Computed values

an extra F atom in amorphous WSi2, in one cell, at the highest saddle of the easiest endless path, with nearby atoms Si 1.70, W 2.15, Si 2.49 Å away, without zero-point energy
functional: RPBE on rescaled r²SCAN geometries
remark: not checked against measurements; a most stable site has a host atom moved to another place, and a lower one may have been missed; an unconverged hop may be higher; for H in metallic glasses such barriers are mostly above the measured ones; a learned potential made the glass
activation energy for diffusion: 2.39 eV

an extra O atom in amorphous Ta4N5, in one cell, at the highest saddle of the easiest endless path, with nearby atoms Ta 1.99, Ta 2.04, Ta 2.18, Ta 2.34 Å away, without zero-point energy
functional: PBEsol on rescaled r²SCAN geometries
remark: not checked against measurements; a most stable site has a host atom moved to another place, and a lower one may have been missed; a lower path may have been missed; for H in metallic glasses such barriers are mostly above the measured ones; a learned potential made the glass
activation energy for diffusion: 3.86 eV

excess oxygen atom in a-WN, averaged over cells, excluding ZPE
functional: DFT-r2SCAN
remark: not checked against measurements; the glass itself settled at a site, which makes this unsure; one hop may have a higher saddle; an unconverged hop may be higher; leaves out a cell with no converged saddle; for H in metallic glasses such barriers are mostly above the measured ones; a learned potential made the glass
activation energy for diffusion: 2.31 eV

an extra Cl atom in amorphous Ta2N, in one cell, at the highest saddle of the easiest endless path, with nearby atoms Ta 2.34, Ta 2.38, Ta 2.46, Ta 2.48, Ta 2.57, N 2.68, Ta 2.77, Ta 2.89 Å away, without zero-point energy
functional: DFT-r2SCAN
remark: not checked against measurements; a most stable site has a host atom moved to another place, and a lower one may have been missed; for H in metallic glasses such barriers are mostly above the measured ones; a learned potential made the glass
activation energy for diffusion: 3.86 eV

excess oxygen atom in a-TiSi, in one cell, at the highest saddle of the easiest endless path, with nearby atoms Si 1.69, Ti 2.00, Ti 2.06 Å away, without zero-point energy
functional: RPBE on rescaled r²SCAN geometries
remark: not checked against measurements; a site's energy may be too low, if the glass itself settled; for H in metallic glasses such barriers are mostly above the measured ones; a learned potential made the glass
activation energy for diffusion: 1.64 eV

excess chlorine atom in a-Ti35Si22N43, in one cell, at the highest saddle of the easiest endless path, with nearby atoms Ti 2.28, Si 2.48, Ti 2.53, N 2.55, N 2.60, Ti 2.63, Ti 2.68 Å away, without zero-point energy
functional: PBEsol on rescaled r²SCAN geometries
remark: not checked against measurements; the glass itself settled at a site, which makes this unsure; a most stable site has a host atom moved to another place, and a lower one may have been missed; for H in metallic glasses such barriers are mostly above the measured ones; a learned potential made the glass
activation energy for diffusion: 4.36 eV

an extra Cl atom in amorphous Ru50Ta50, mean over cells, without zero-point energy
functional: PBEsol on rescaled r²SCAN geometries
remark: not checked against measurements; a site's energy may be too low, if the glass itself settled; an unconverged hop may be higher; for H in metallic glasses such barriers are mostly above the measured ones; a learned potential made the glass
activation energy for diffusion: 2.12 eV

excess nitrogen atom in a-Ta4N5, averaged over cells, excluding ZPE
functional: PBEsol on rescaled r²SCAN geometries
remark: not checked against measurements; the glass itself settled at a site, which makes this unsure; a most stable site has a host atom moved to another place, and a lower one may have been missed; an unconverged hop may be higher; exchange with the host's own atoms wasn't searched, and may be easier; for H in metallic glasses such barriers are mostly above the measured ones; a learned potential made the glass
activation energy for diffusion: 3.58 eV